Computed values

Task: estimate the r2SCAN result for the Mo_Hf defect in monoclinic HfO2 (P21/c) (total spin moment of 0 μB in the +2 charge state and 1 μB in the +1 charge state) (remark: the host also self-traps holes; such barriers missed their lab check, and real ones can be far lower).
Answer: classical capture barrier from the configuration-coordinate curves (hole capture at charge +1) 0.14 eV and Marcus capture barrier (hole capture at charge +1) 0.11 eV